DFT-PBEsol gives migration of C atoms through the bulk molybdenum lattice (remark: the same calculation in r2SCAN missed its lab check) an energy of the substitutional C above the most stable state of C there of 1.29 eV and an energy of the interstitial C above the most stable state of C there of 0.00 eV.
binary-encounter-Bethe (BEB) theory on G0W0 levels//ωB97X-D3(BJ) gives gaseous Zn(NH2)2 (name: diamidozinc) (remark: not checked against measurements) an electron-impact ionization rate coefficient (Maxwellian electrons, kT = 2 eV) of 3.1e-16 m³/s, an electron-impact ionization rate coefficient (Maxwellian electrons, kT = 3 eV) of 2.1e-15 m³/s, an electron-impact ionization rate coefficient (Maxwellian electrons, kT = 5 eV) of 1.2e-14 m³/s and an electron-impact ionization rate coefficient (Maxwellian electrons, kT = 10 eV) of 5.8e-14 m³/s.
rev-vdW-DF2 predicts that Al(CH<sub>3</sub>)<sub>2</sub> adsorbed on (110)-oriented, Al/Ir-terminated IrAl after prior adsorption of 7.8 Cl atoms per nm² (1.02 nm² cell) has a Al-C bond length within the adsorbate of 1.96 Å and a C-H bond length within the adsorbate of 1.10 Å.
r2SCAN on HSE06 geometries predicts that a H–Sr defect pair (H<sub>i</sub>–Sr<sub>Hf</sub>) in monoclinic HfO<sub>2</sub> (charge 0, spin 1/2, about C1 symmetry, nucleus: Hf with 7 O at 2.03 to 2.28 Å, 3.91 Å from the atom with the most spin) (remark: this charge is never the stable one) has a net spin on the atom (in its Voronoi cell) of 0.006 electrons.
HSE06-D3(BJ)//r2SCAN+rVV10 predicts that the etch step (*O)3SiF + H2O(g) → (*O)2SiF(OH) + *OH (H2O breaking the Si-O back bond) on amorphous SiO<sub>2</sub> slab carrying 4.1 F atoms per nm² of surface (at the Si that starts bonded to F at 1.56, O at 1.61, O at 1.62 and O at 1.64 Å, whose 1.62 Å bond breaks, 1.45 nm² cell) (remark: one edge is a state of the slab's back; one patch of a glass that a learned potential made; one site of one small amorphous model; the surface is metastable, as it has a lower form) has a calculated gap of the thin slab with its surface states (before the step) of 7.63 eV, a highest occupied level of the slab (before the step, relative to vacuum) of -9.82 eV, a lowest unoccupied level of the slab (before the step, relative to vacuum) of -2.19 eV, a calculated gap of the thin slab with its surface states (at the transition state) of 7.35 eV and a calculated gap of the thin slab with its surface states (with the products adsorbed) of 7.64 eV.
transition-state theory with Eckart tunneling on r2SCAN-D4//ωB97X-D3(BJ) gives the gas-phase ligand exchange MoOCl<sub>3</sub> + HN(CH<sub>3</sub>)<sub>2</sub> → MoO(N(CH<sub>3</sub>)<sub>2</sub>)Cl<sub>2</sub> + HCl (remark: the same calculation in ωB97M-V missed its lab check on rates; the pair may be trapped as a complex) a log10 of the rate constant in cm³ molecule⁻¹ s⁻¹ (100 °C, high-pressure limit) of -16.6, a log10 of the rate constant in cm³ molecule⁻¹ s⁻¹ (200 °C, high-pressure limit) of -16.3, a log10 of the rate constant in cm³ molecule⁻¹ s⁻¹ (300 °C, high-pressure limit) of -16.0 and a log10 of the rate constant in cm³ molecule⁻¹ s⁻¹ (400 °C, high-pressure limit) of -15.8.
HISS gives interstitial Ag in alpha-Al<sub>2</sub>O<sub>3</sub> (net spin 1 μB at charge +2 and 0 μB at charge +1) (remark: the same atoms are lower as another defect; such values missed their lab check) a vertical emission energy if radiative (electron capture at charge +2) of 5.50 eV, a vertical photoionization energy (electron release from charge +1) of 8.36 eV, a vertical emission energy if radiative (hole capture at charge +1) of 1.09 eV and a vertical photoionization energy (hole release from charge +2) of 3.95 eV.
r2SCAN+rVV10//rev-vdW-DF2 gives the reaction Al(iPr-amd)(CH3)2* → Al(iPr-amd)(CH3)* + CH3* on Al-terminated NiAl(100) (iPr-amd: N,N'-diisopropylacetamidinate) (remark: this method puts whole depositions too far uphill) a reaction energy (each species adsorbed separately) of -0.77 eV.